DFT results

Within r2SCAN, Hf2BeAs2 [P6_3/mmc] is found to have a bulk modulus B of 135 GPa.
Within r2SCAN, KSrBiTeO6 [P2_1] is found to have a bulk modulus B of 108 GPa.
Within r2SCAN, CoSbTe [P2_1/c] is found to have a bulk modulus B of 99 GPa.
Within r²SCAN+U, BeCo2O4 [Fd-3m] is found to have a bulk modulus B of 246 GPa.
Ta3Al3C [Fd-3m] was studied in r2SCAN, where its bulk modulus B equals 204 GPa.
Within r2SCAN, Ti2RuO6 [P42/mnm] is found to have a bulk modulus B of 242 GPa.
Within r2SCAN, CaSn5 [P-3m1] is found to have a bulk modulus B of 48 GPa.
Be2B2O5 [Cm] was studied in r2SCAN, where its bulk modulus B equals 196 GPa.
TlTaW2Te6 [P-62m] was studied in r²SCAN+rVV10, where its bulk modulus B equals 35 GPa.
AgCuSnTe3 [P2_1/m] was studied in r²SCAN+rVV10, where its bulk modulus B equals 42 GPa.
Within r2SCAN, Cs3YSb2 [Ibam] is found to have a bulk modulus B of 12 GPa.
Heusler ScNi2Sn [Fm-3m] was studied in r2SCAN, where its bulk modulus B equals 142 GPa.
Within r2SCAN, dicobalt carbide [Pnnm] is found to have a bulk modulus B of 246 GPa.
Within r2SCAN, sodium disilicate [P2_1/c] is found to have a bulk modulus B of 40 GPa.
Within r²SCAN+U, Fe2Pt2O7 [P-1] is found to have a bulk modulus B of 213 GPa.
Measurements on BaBiO3 (C2/m) find a bulk modulus of 157 GPa (high-pressure X-ray diffraction). Within r²SCAN+rVV10, cubic perovskite barium bismuthate is found to have a bulk modulus B of 127 GPa.
Ti2TaVC4 [I-4m2] was studied in r2SCAN, where its bulk modulus B equals 295 GPa.
Within r²SCAN+U+rVV10, VMoO5 [P4/n] is found to have a bulk modulus B of 38 GPa.
Cu3GeSe4 [I-42m] was studied in r2SCAN, where its bulk modulus B equals 72 GPa.
Within r2SCAN, Mn4Co8AlSi3 [Pm-3m] is found to have a bulk modulus B of 229 GPa.
Within r²SCAN+U, Co2O3 [R-3c] is found to have a bulk modulus B of 276 GPa.
Within r²SCAN+rVV10, Cs3In6Sb2As4 [Immm] is found to have a bulk modulus B of 24 GPa.
Within r²SCAN+rVV10, Zr(TeO3)2 [P21/c] is found to have a bulk modulus B of 44 GPa.
Within r2SCAN, LaRh3O6 [Cmcm] is found to have a bulk modulus B of 141 GPa.
Sc3SiSe2 [Immm] was studied in PBEsol, where its bulk modulus B equals 87 GPa.
BaBS3 [P1] was studied in r²SCAN+rVV10, where its bulk modulus B equals 31 GPa.
Within r2SCAN, Mg4Al3O [R-3m] is found to have a bulk modulus B of 69 GPa.
Within PBEsol, KBa4Be4V2O6(BO3)4ICl2 [P42nm] is found to have a bulk modulus B of 48 GPa.
Experimentally, KI (rocksalt, Fm-3m) has a bulk modulus of 11.7 GPa (293 K). Within r2SCAN, potassium iodide [P6_3/mmc] is found to have a bulk modulus B of 12 GPa.
SrCaTa4Si8O28 [P1] was studied in r2SCAN, where its bulk modulus B equals 87 GPa.
Cd2Te3I2Br2 [P-3m1] was studied in r²SCAN+rVV10, where its bulk modulus B equals 21 GPa.
NiBe2Al4 [Cmcm] was studied in r2SCAN, where its bulk modulus B equals 120 GPa.